| Crystal | Space group | Functional | Net moment [μB per atom] |
|---|---|---|---|
| FeGe$_{2}$O$_{8}$Zn$_{3}$ | P2$_{1}$/c, #14 | DFT-r2SCAN | 0.29 |